First-principles data

r2SCAN+U predicts that Mg2V4O9 in C2/c has a logarithmic derivative of the magnetic moment with respect to volume of 0.31 and a bulk modulus of elasticity of 201 GPa.